C in Fd-3m, Na on C's site, charge -2, spin 1/2, about C3v symmetry, nucleus: C with 3 C at 1.47 Å and 1 Na at 1.86 Å, with the most spin
functional: PBEsol on HSE06 geometries
remark: not a gapped ground state in this method
isotropic ¹³C hyperfine coupling a: 23.6 MHz
axial ¹³C hyperfine coupling b (A∥ = a + 2b): 35.3 MHz
net spin on the atom (in its Voronoi cell): 0.280 electrons

regular Ga-O bond near the interface of SiO2 on the polar faces of GaN, 0.0 Å into the GaN from interface 1, the Ga face, (0001), of GaN against SiO2, total charge 0, reaction: Ga-O + H2O → Ga-OH + H-O
functional: HISS
remark: one path at one site in one model; not checked against measurements
energy of the initial state relative to the neutral site alone and H2O in the gas: -1.42 eV
energy of the transition state relative to the neutral site alone and H2O in the gas: -1.25 eV

reaction in water in which H2O2 oxidizes the Si–H bond of SiH(SiH3)2–H (a molecular model of silicon), multistep oxidation, 1 extra explicit water, 1 M etchant
functional: r2SCAN-D4/SMD//B3LYP-D4
remark: this method missed its lab check
Gibbs energy of the reactant complex relative to the separated reactants (25 °C): 30.8 kJ/mol
Gibbs energy of the first transition state relative to the separated reactants (Si-O forms, 25 °C): 135.6 kJ/mol
Gibbs energy of the intermediate relative to the separated reactants (adduct, 25 °C): 126.7 kJ/mol
Gibbs energy of the second transition state relative to the separated reactants (H-O forms, Si-H breaks and O-O breaks, 25 °C): 122.2 kJ/mol
Gibbs energy of the product complex relative to the separated reactants (25 °C): -386.3 kJ/mol

4H-SiC, Al_Si–B_Si, 4H polytype, charge -1, spin 1/2, on the hexagonal site of Si and the quasi-cubic site of Si, about Cs symmetry, nucleus: C with 3 Si at 1.86 Å, with the most spin
functional: HSE06
principal ¹³C hyperfine value (smallest in size): 33.1 MHz
principal ¹³C hyperfine value (middle in size): 33.1 MHz
principal ¹³C hyperfine value (largest in size): 199 MHz
core-polarization part of the isotropic ¹³C hyperfine coupling: -63.5 MHz